Computed values

Compound	Space group	System	Theory	Result
Zr2Se3	C2/m	(10-1) face	r2SCAN	workfunction 4.01 eV
Zn2BeO3	Cmc21	(010) surface	r2SCAN	ionization energy 6.34 eV